First-principles data

| Formula | Space group | Functional | Magnetic moment [μB per atom] |
|---|---|---|---|
| TiTaOs2 | Pmma | DFT-PBE | 0.00 |
| KCrTe2 | P-3m1 | DFT-r2SCAN | 0.00 |
| AgF4 | R-3 | DFT-PBE | 0.00 |
| Tl2Te | Immm | DFT-r2SCAN | 0.00 |
| Ba2Be4Al2O9 | P3 | DFT-r2SCAN | 0.00 |
| GdZnAl | P63mc | DFT-r2SCAN | 0.00 |
| IrPt2B2 | R3m | DFT-r2SCAN | 0.00 |
| Na2GeOSe2 | Cmc21 | r2SCANh | 0.00 |
| CoMo2N3 | P-31m | DFT-r2SCAN | 0.00 |
| BaCO3 | I41 | DFT-HSE06 | 0.00 |
| ZrNiCu4 | F-43m | DFT-r2SCAN | 0.00 |
| Cs2Au2ICl5 | Pmm2 | DFT-r2SCAN | 0.00 |
| KI3 | Pnma | r2SCAN+rVV10 | 0.00 |
| SrBiO2Br | C2/m | DFT-PBE | 0.00 |
| BaAgGe3 | I4mm | DFT-r2SCAN | 0.00 |
| Li3CuS2 | P-4m2 | DFT-r2SCAN | 0.00 |